rev-vdW-DF2 run on MoCl4 adsorbed on Mo(110) precovered with 10.7 O per nm², 1.12 nm² cell (remark: this method missed its lab check on clean surfaces; it may split as it lands; a ligand has nearly left the adsorbed molecule; an adsorbed state may be short-lived; the layer has a lower arrangement that the search missed) finished: adsorption energy relative to that on the clean surface (positive = destabilized) = 2.83 eV
RPBE//rev-vdW-DF2 run on H2 adsorbed on the Ru(0001) surface precovered with 11.8 × 10^14 O atoms/cm², 1.02 nm² surface supercell (remark: the same calculation in rev-vdW-DF2 missed its lab check on clean surfaces; a stray imaginary mode, so a lower structure may lie near; it may split as it lands; it binds differently on the clean surface) finished: adsorption energy relative to that on the clean surface (positive = destabilized) = 0.31 eV